Simulation summary

Adsorbed atomic F on the (0001) surface of Ru in P63/mmc (unreconstructed, with the B step (close-packed, with a triangular microfacet), on the vicinal (01-19) surface with terraces 10.5 Å wide on average, between A and B steps in turn, one F per 8.1 Å of step, with F at the step, bonded to 2 Ru of the step's edge) was studied in GGA-PBEsol (remark: converged only to about 0.04 eV), where its change in work function (Φ − Φ$_{clean}$) equals 0.17 eV. the gas-phase insertion HfCl4 + SiCl2 → Hf(SiCl3)Cl3 was studied in collision-limit rate theory on CCSD(T)//ωB97X-D3(BJ) (remark: the same calculation in ωB97M-V missed its lab check on rates; no saddle was found, and the real rate may be far lower; may be far slower at low pressure; the bond is only partly broken in the product), where its log10 k$_∞$ at 100 °C (upper limit, k$_∞$ in cm³ molecule⁻¹ s⁻¹) equals -9.9, its log10 k$_∞$ at 200 °C (upper limit, k$_∞$ in cm³ molecule⁻¹ s⁻¹) equals -10.7, its log10 k$_∞$ at 300 °C (upper limit, k$_∞$ in cm³ molecule⁻¹ s⁻¹) equals -11.3 and its log10 k$_∞$ at 400 °C (upper limit, k$_∞$ in cm³ molecule⁻¹ s⁻¹) equals -11.6. Diffusion of interstitial H in MoP (molybdenum monophosphide) in #187 (no tunneling, in the fastest direction, along [001], under 1 bar of H2, as if the solution stayed dilute and no compound formed) was studied in r²SCAN+rVV10 + harmonic transition-state theory on rescaled r²SCAN geometries and vibrations (remark: not checked against measurements), where its base-10 logarithm of the permeability in atoms per meter per second at 100 °C equals -6.1, its base-10 logarithm of the permeability in atoms per meter per second at 400 °C equals 5.2 and its base-10 logarithm of the permeability in atoms per meter per second at 800 °C equals 10.5. The band of the scissor of AsH2 bonded to Ge (one mode per cell) at the reacting site after the step AsH3(g) → AsH2* + H* (at neighbouring atoms of two dimers in one row (bare Ge and bare Ge)) on clean Si(001)-2×1 (2.4 nm² cell) was studied in GGA-PBEsol (remark: not checked against measurements; the product may have lower forms; rough, from few k-points), where its integrated IR absorption intensity per cell, summed over both in-plane polarisations equals 32 km/mol. Within scalar-relativistic ωB97M-V, an isolated neutral Ni–Sb atom pair (lowest electronic state found, relative to the separate atoms) (remark: not checked against measurements) is found to have a potential energy of interaction with the atoms 0.3 Å apart of 8858.3 eV, a potential energy of interaction with the atoms 0.35 Å apart of 5959.9 eV, a potential energy of interaction with the atoms 0.4 Å apart of 4166.5 eV, a potential energy of interaction with the atoms 0.45 Å apart of 2995.4 eV, a potential energy of interaction with the atoms 0.5 Å apart of 2139.3 eV and a potential energy of interaction with the atoms 0.6 Å apart of 1140.5 eV. Within HSE06 on r²SCAN geometries, an O atom (bonded to 2 In and 1 Ga; 2.74 Å from the defect) at an O vacancy (charge +2; the missing O was bonded to 2 Ga and 1 Zn; nearest metals Zn at 1.6 Å, Ga at 2.3 Å, Ga at 2.3 Å, Ga at 2.6 Å and Ga at 3.2 Å) in amorphous InGaZnO$_4$ (remark: such values missed their lab check; a learned potential made the glass) is found to have a ¹⁷O QCC (C_Q) of 4.18 MHz. the reaction H2O* + Br* → HBr* + OH* on Si-terminated tetragonal MoSi2(112) was studied in RPBE//rev-vdW-DF2 (remark: not checked against measurements), where its ΔE of reaction with adsorbates at infinite separation equals 0.37 eV. Within transition-state theory on rev-vdW-DF2//r²SCAN+rVV10 (no better than guessing on published processes), the initial uptake of bis(ethylcyclopentadienyl)ruthenium after the inhibitor 1-octanethiol (100 Pa; a full layer wherever it stays) on bare Cu(111) against SiOCH (modelled by methylated amorphous SiO$_2$ with 2.8 Si-CH$_3$ and 1.4 OH per nm²) (precursor at 10 Pa) (remark: this method missed its lab check on sticking probabilities; first steps on ideal surfaces, not a film's selectivity; one patch of a glass that a learned potential made; the limits are for a further step that takes 1 s or no time; the slab may have a lower form; this approach missed its lab check on selectivity; uptake on Cu(111) is rough; uptake on SiOCH may be too high) is found to have a lower bound on log10(r$_{uptake}$ on Cu(111) / r$_{uptake}$ on SiOCH) at 150 °C of -93.7, a lower bound on log10(r$_{uptake}$ on Cu(111) / r$_{uptake}$ on SiOCH) at 250 °C of -74.3, an upper bound on log10 of the uptake-rate ratio, Cu(111) to SiOCH, at 150 °C of -82.8 and an upper bound on log10 of the uptake-rate ratio, Cu(111) to SiOCH, at 250 °C of -67.9. Within detailed balance with unit sticking on optB88-vdW//rev-vdW-DF2, SiF4 adsorbed on Si-terminated ZrSi2(021) (axes c < a < b) (remark: the same calculation in rev-vdW-DF2 missed its lab check on binding energies) is found to have a log10(k$_d$/s⁻¹) for desorption at 200 °C of 12.3, a log10(k$_d$/s⁻¹) for desorption at 300 °C of 12.6 and a log10(k$_d$/s⁻¹) for desorption at 400 °C of 12.8. MgTlY in #189 (r2SCAN structure) was studied in r²SCAN with spin–orbit coupling + Boltzmann transport with a constant mean free path (remark: the same calculation in r2SCAN missed its lab check; the mean Hall coefficient's sign depends on the scattering that is assumed; so anisotropic that a polycrystal's value can lie far from the mean), where its apparent charge-carrier density from the modulus of the mean Hall constant at 295 K equals 0.107 ×10²² cm⁻³ and its μ$_H$/λ at 295 K (mean free path λ in nm) equals 4.20 cm²/(V s). Within B2GP-PLYP-D3(BJ)//ωB97X-D3(BJ), ion-pair production in the gas phase (e + CH$_2$F$_2$ → CHF$_2$⁺ + H⁻ + e) (remark: not checked against measurements) is found to have a thermodynamic energy threshold E$_{thr}$ at 0 K of 12.41 eV. Within LAK + Landauer transport, the asymmetric 54.0° grain boundary (-2 -11 8)/(-4 -1 2) (Σ63) in fcc Rh (remark: the same calculation in r2SCAN missed its lab check; a form of nearly equal energy has another resistance) is found to have a resistance-area product of 0.437 fΩ m², an average reflection probability R for electrons incident from the ($\bar{2}$ $\bar{1}$1 8) grain of 50.4 %, an average reflection probability R for electrons incident from the ($\bar{4}$ $\bar{1}$ 2) grain of 51.0 % and an area-normalized Landauer conductance of 1.160 ×10¹⁵ S/m². the aqueous cleavage of the Si-N bond of Si(OH)3-N(SiH3)2 (a cluster model of silicon nitride) by OH⁻ (3 further explicit waters, etchant at 1 mol/L, an alternative to the lowest path found, associative path) was studied in ωB97M-V/C-PCM//B3LYP-D4 (remark: this method missed its lab check; ωB97M-V's Si-N barriers are far below those from measured etch rates), where its free energy of activation ΔG$_{act}$ (25 °C, max. rise from reactants or any prior minimum) equals 86.4 kJ mol⁻¹. lanthanum-doped wurtzite Al$_{0.67}$Sc$_{0.33}$N (8.33% of cation sites) ((0001) film at +1% biaxial strain, one quasi-random Al28Sc16La4N48 cell) was studied in DFT-LDA (remark: the same calculation in r2SCAN+rVV10 missed its lab check), where its thickness coupling coefficient kt² equals 23.7 %. A Ga atom (with a share of the trapped electrons; neighbours O at 1.89, 1.95, 2.00 and 2.02 Å; nearest metal Ga at 2.57 Å; 1.74 Å from the defect) at an O vacancy (charge 0; the missing O was bonded to 3 Ga; nearest metals Ga at 1.6 Å, Ga at 1.7 Å, Ga at 2.4 Å, Ga at 2.8 Å and Zn at 3.1 Å) in amorphous Ga-Zn-O with Ga:Zn = 2:1 was studied in r2SCAN meta-GGA (remark: such values missed their lab check; a learned potential made the glass; includes a lasting rearrangement of the glass), where its ⁷¹Ga quadrupole coupling C_Q (eQV_zz/h) equals 18.4 MHz and its electric field gradient asymmetry parameter equals 0.20. Within RPBE, diffusion of the interstitial Cu along the Σ3 (112)[1-10] symmetric tilt grain boundary in rock-salt TiN (remark: not checked against measurements; a path might leave an antisite behind) is found to have a migration energy barrier in the [11$\bar{1}$] direction of 4.99 eV, an excess migration barrier over bulk for the easiest direction of 0.66 eV and a migration barrier in the easiest direction minus the bulk's, plus the segregation energy of -5.10 eV.